ordered In0.5Ga0.5N in Pmn21 by PBE+D3(BJ)+SOC (remark: doubtful: it includes the strain energy of another functional's geometry) => E_form -0.35 eV per atom
TiNbO4 in I-4m2, (100) surface plane, 3.9 Å film by DFT (PBEsol) => average nearest-neighbour interatomic distance 1.869 angstrom, distance between the top and bottom atomic planes of the slab 2.317 angstrom, minimum nearest-neighbour distance 1.788 angstrom
LaCu2Ge2 in I4/mmm, (100) surface plane, 6.3 Å film by DFT (PBE) (remark: doubtful: it includes the strain energy of another functional's geometry) => surface energy per unit area 1.24 J/m²
W2Co2BP in Pmn21, (010) surface plane, 5.8 Å film by DFT (PBE) => density of states within about 0.2 eV of the Fermi energy 1.040 states/eV per atom
Sb4Se3SI4 in Pm by PBE+D3(BJ) => average volume per atom 30.3 Å³/atom
orthorhombic Ti3Sn, (001) surface plane, 9.5 Å film by LDA (VWN) (remark: doubtful: it includes the strain energy of another functional's geometry) => surface energy per unit area 1.85 J/m²
BAlAsSb in P3m1, (11-20) surface plane, 3.8 Å film by DFT (PBEsol) => surface energy per unit area 0.23 J/m²
NiBi2TiS6 in R3, point defect Pb_Bi (site 2 of 2), 1 in 8 by DFT (PBEsol) (remark: not the ground state) => lattice constant a 6.555 angstrom, lattice parameter c 16.30 angstrom, average nearest-neighbor distance at the 6-coordinate dopant site 2.865 angstrom, relative change in volume per atom -0.609 %
Hf3S4Se2 in C2/m, sheet, 2 layers by PBE+D3(BJ) => cleavage energy E_cl 0.42 J/m²
hcp Cu, point defect Au_Cu, 1 in 36 by DFT (PBE) => density of states within about 0.4 eV of the Fermi energy 0.285 states/eV per atom
ordered Ga0.75Al0.25As in P3m1 by DFT-LDA => computed smallest direct gap 0.486 eV; vs experiment: Ga0.75Al0.25As (alloy, F-43m): band gap 1.81 eV (film, 300 K, direct, reflectivity)
S-phase MgCuAl2, point defect Va_Al^0, 32-atom cell by r2SCAN meta-GGA => density of states within about 0.4 eV of the Fermi energy 0.288 states/eV per atom
ScInGa2O6 in Cm by DFT (PBE) (remark: doubtful) => hole effective mass (harmonic mean over directions) 1.838 m₀
CdFeO2 in R-3m by DFT (PBE) (remark: doubtful) => density of states within about 0.4 eV of the Fermi energy 0.612 states/eV per atom
Ti4N4SO in Cm by DFT (PBE) => average high-frequency dielectric constant 6.918
YGa2 in P6/mmm, (11-20) surface, 10.6 Å film by DFT (PBE) => surface energy per unit area 1.21 J/m²